Computed values

| compound | symmetry | method | result |
|---|---|---|---|
| CaFe2O(BO3)2 | R32 | r2SCAN+U | splitting between the top valence band and the next same-spin band 0.00 eV |
| Pr2MoC2 | P42/mnm | r2SCAN meta-GGA | C11 230 GPa; C12 73.9 GPa; C13 86.7 GPa; C33 175 GPa; C44 62.1 GPa; C66 76.7 GPa |
| Ba3Pt4Sn4 | Immm | r2SCAN meta-GGA | reflectance at 450 nm 35 %; reflectance at 550 nm 55 %; reflectance at 633 nm 60 %; reflectance at 650 nm 61 % |
| YbHg | Pm-3m | r2SCAN meta-GGA | reflection dip wavelength λ_dip 530 nm; minimum reflectance of the dip 53 % |
| Tl3Ce2VSe6 | C2/m | r2SCAN+rVV10 | enthalpy of formation -1.27 eV/atom |
| Ta2Nb3W | Cmmm | r2SCAN meta-GGA | reflectance at 450 nm 52 %; reflectance at 550 nm 52 %; reflectance at 633 nm 52 %; reflectance at 650 nm 52 % |
| NaCo3(HPO4)2(PO4) | C2/c | r2SCAN+U | electron effective mass for density of states calculations 23 m_0; conduction band effective density of states Nc at 300 K 2.9e+21 cm^-3; splitting between the lowest CB and the next like-spin CB 0.37 eV; mh* 18 m_0; hole DOS mass mdh 15 m_0; NV (300 K) 1.5e+21 cm^-3 |
| Sr2CdZnO2Se2 | P3m1 | r2SCAN shifted to the HSE06 gap | theoretical E_onset − Eg 0.05 eV; direct absorption onset at α = 10 μm⁻¹ 3.74 eV; direct absorption coefficient at 589 nm 0.00 per μm; maximum theoretical PV efficiency for a 0.5-micrometer-thick absorber (direct absorption only) 9.0 % |
| TlPuO(AsO4) | C2/c | r2SCAN+U | enthalpy of formation -2.15 eV/atom |
| MnInZrF7 | Cmcm | r2SCAN+U shifted to the HSE06 gap | direct absorption onset at α = 1 μm⁻¹ 5.32 eV; theoretical E_onset − Eg 0.27 eV; direct absorption onset at α = 10 μm⁻¹ 5.45 eV; direct absorption coefficient at 589 nm 0.00 per μm; maximum theoretical PV efficiency for a 0.5-micrometer-thick absorber (direct absorption only) 0.0 % |
| WCoPt6 | C2/m | r2SCAN meta-GGA | n(W 5d) per atom summed over filled states 4.8; centroid of the occupied W 5d PDOS (EF = 0) -3.74 eV; n(Co 3d) per atom summed over filled states 7.6; centroid of the occupied Co 3d PDOS (EF = 0) -2.70 eV; n(Pt 5d) per atom summed over filled states 8.9; centroid of the occupied Pt 5d PDOS (EF = 0) -3.72 eV |
| Bi2ScAlO6 | P21/c | r2SCAN meta-GGA | n(Bi 6s) per atom summed over filled states 1.8; barycentre of the filled part of the Bi 6s band referenced to the valence band edge Ev -8.52 eV; n(Bi 6p) per atom summed over filled states 1.3; barycentre of the filled part of the Bi 6p band referenced to the valence band edge Ev -4.10 eV; n(Sc 3d) per atom summed over filled states 1.2; barycentre of the filled part of the Sc 3d band referenced to the valence band edge Ev -3.53 eV |